Computed values

Q: What does r²SCAN+U give for LiCr2F6 (P1)?
A: The net magnetization is 0.78 μB per atom.

Task: estimate the r²SCAN+rVV10 result for KAuSn₂ (I-42m).
Answer: net magnetization 0.00 μB per atom